Computed values

LC-ωPBE-D3(BJ)/SMD//B3LYP-D4 predicts that H3PO4-assisted hydrolysis of the Si–N bond in the silicon nitride cluster model Si(NH2)3-NHSiH3 in aqueous solution (with 3 extra explicit water molecules and 1 M etchant, via an associative route) (remark: this method missed its lab check; the change with temperature is unreliable; probably overstates the barrier, as another protonated group would leave first; ωB97M-V's Si-N barriers are far below those from measured etch rates) has a log10 of the Eyring rate per bond in s⁻¹ (80 °C, 1 mol/L of etchant) of -0.3 and a log10 of the Eyring rate per bond in s⁻¹ (160 °C, 1 mol/L of etchant) of 2.3.